Computed values

Q: What does PBE+D3 give for Au2Li (#164)?
A: The computed band gap is 0.00 eV.

Q: What does PBEsol give for wolframite-type WFeO4 (under +0.75% shear between [100] and [010])?
A: The mean distance to the nearest neighbour is 1.895 Å, the shortest distance from Fe to its first shell of neighbours is 2.037 Å and the longest distance from Fe to its first shell of neighbours is 2.071 Å.

Q: What does HSE06 give for a two-dimensional (2D) nanosheet of VBr3 (under an in-plane biaxial strain of +0.5%)?
A: The net moment is 0.50 μB/atom.

Task: estimate the PBE result for MoTaCN (#25).
Answer: energy of formation -0.59 eV/atom